Simulation summary

Formula	Space group	Case	Theory	Remark	Density of states within about 0.2 eV of the Fermi energy [states/eV per atom]	Mean magnitude of the group velocity on the Fermi surface [10⁵ m/s]	Orientationally averaged unscreened plasma frequency [eV]	Directionally averaged resistivity–mean free path product [10⁻¹⁶ Ω m²]
Nb2CSi	Imm2	keeping the W2CSi lattice	DFT-PBEsol	doubtful: the cells may differ in a second way, such as a distortion that only some of them made, so their differences needn't come from the stated change	0.423	3.619	3.711	15.32